Calculated properties

At the optB86b-vdW level, TaNb3S8 (C2/m, monoclinic) shows a calculated band gap of 0.00 eV. According to HSE06 hybrid DFT, YAgSe2 (P2/m, monoclinic) has a calculated band gap of 2.20 eV. According to evGW0@r²SCAN, La2Ti2O7 (C2/m, monoclinic) has a calculated band gap of 6.33 eV. In experiments on La2Ti2O7 (monoclinic perovskite, P21), the band gap is 3.8 eV. According to HSE06 hybrid DFT, RbLaTl2I6 (R3, rhombohedral) has a calculated band gap of 3.95 eV. At the ωB97X level, SnGeSi6 (Pmm2) shows a calculated band gap of 5.14 eV. At the DFT-LDA level, NaCu2PSe4 (I-42m, tetragonal) shows a calculated band gap of 0.65 eV. At the DD-r²SCANH level, SnSiO4 (Cmmm, orthorhombic) ((001) in-plane biaxial strain of -1.5%) shows a calculated band gap of 5.68 eV. According to EV93, AuPbAsO4 (P-1, triclinic) has a calculated band gap of 2.32 eV. According to r2SCAN meta-GGA, Cs3TlF4 (R3m, rhombohedral) has a calculated band gap of 4.59 eV. According to optB88-vdW, Mg3Zn3GeO8 (C2/m) has a calculated band gap of 2.20 eV. At the GGA-PBEsol level, AgAl (P4/mmm, tetragonal) shows a calculated band gap of 0.00 eV. At the DFT-LDA level, ScVN2 (R-3m, rhombohedral) (in the ScTiN2 lattice) shows a calculated band gap of 0.00 eV. According to HISS, GeC (Ama2) has a calculated band gap of 0.00 eV. At the HSE06 hybrid DFT level, PbLa2SnO6 (R3, rhombohedral) shows a calculated band gap of 3.80 eV. At the AM05 level, WAlO4 (C2/m) shows a calculated band gap of 1.08 eV. According to DD-r²SCANH, orthorhombic perovskite LaInO3 has a calculated band gap of 5.26 eV. At the HSE06 hybrid DFT level, RbCsMgBrCl3 (I4mm) (+1% biaxial strain in the (001) plane) shows a calculated band gap of 5.71 eV. At the MS2 level, CdMg2Cu2 (I4/mmm, tetragonal) shows a calculated band gap of 0.00 eV. According to HSE06 hybrid DFT, AlBN2 (P-4m2) (+1.5% biaxial strain in the (110) plane) has a calculated band gap of 4.44 eV. According to r²SCAN+rVV10, AlSiTe3 (C2/m, monoclinic) has a calculated band gap of 1.38 eV. At the SCAN level, YNiSb (F-43m) shows a calculated band gap of 0.39 eV. According to r2SCAN meta-GGA, Co4HfNbSi4 (Cmmm, orthorhombic) ([100] axis strained uniaxially by +2.4%) has a calculated band gap of 0.00 eV. At the GW (G0W0@r²SCAN) level, BaCN2 (R-3m, rhombohedral) shows a calculated band gap of 4.54 eV. At the r2SCAN meta-GGA level, Sc4SnN2S (P-6m2, hexagonal) shows a calculated band gap of 0.00 eV.